{"compound": "SiC: 4H-SiC with 2 Al, 1 C and 1 N added, and 2 Si removed, in charge state −2, structure 42d2e0", "method": "PBEsol", "energy from the start [eV]": -0.77}
{"compound": "TlLaOF2", "space_group": "R-3m", "method": "vdW-DF-cx", "formation energy [eV per atom]": -3.02}
{"compound": "RaSeS", "space_group": "Fmmm", "method": "hybrid DFT (HSE06)", "calculated least direct gap [eV]": 2.51}
{"compound": "lutetium oxide hydroxide (LuO(OH))", "space_group": "P2_1/m", "method": "DFT (r2SCAN)", "density [g/cm³]": 8.35, "energy above competing phases [meV/atom]": -19, "cohesive energy [eV/atom]": 5.93}